CV2 [Pbcn], (001) surface, 5.0 Å film | TASK | calculated band gap E$_g$: 0.00 eV [experimental value: bulk VC0.5 (alloy, orthorhombic, Pbcn): band gap 0 eV (a metal, no gap)]